{"compound": "Si(100)-(2×1), with one OH and one H on each dimer, and every OH on the same side of the row", "system": "reaction O-H* + GaMe3 → O-GaMe2* + CH4 (first ligand exchange), 1.18 nm² cell", "method": "ωB97M-V//r2SCAN+rVV10", "remark": "not checked against measurements; includes a rearrangement after desorption", "desorption energy of the gaseous product [eV]": -0.11}